First-principles data

[r2SCAN+rVV10] NbS4SrTl [P2_1/m]: mh* along b = 0.57 m_e, hole mass 12° off [10−1] = 3.5 m_e, effective mass of holes at 20° to the bc-plane normal = 7.9 m_e
[r2SCAN+U+rVV10] Cs2Fe2Br7 [Cm]: hole band mass in a direction inclined at 4° to [001] = 42 m_e
[r2SCAN+rVV10] C20H34N2NiO4P2S4 [P-1]: mh* along a = 4.4 m_e, hole effective mass at 2° from the normal to the ac plane = 35 m_e
[r2SCAN+rVV10] ordered Hg0.25Cd0.75Cl2 [R-3m]: mh (∥ ab) = 2.3 m_e, effective mass of holes in the c direction = 1.9 m_e
[r2SCAN meta-GGA] CrVO4-type O4PTl: mh* along a = 1.6 m_e, effective mass of holes in the c direction = 1.7 m_e, mh* along b = 2.0 m_e
[r2SCAN+rVV10] O8PtS2 [C2/m]: hole band mass in a direction inclined at 6° to [001] = 2.1 m_e, effective mass of holes at 6° to the bc-plane normal = 20 m_e, mh* along b = 36 m_e
[r2SCAN+U] KNa2CoO4 [I-42m]: mh (∥ ab) = 9.0 m_e
[r2SCAN+rVV10] Br6KLiTc [P-31c]: mh (∥ ab) = 17 m_e, effective mass of holes in the c direction = 22 m_e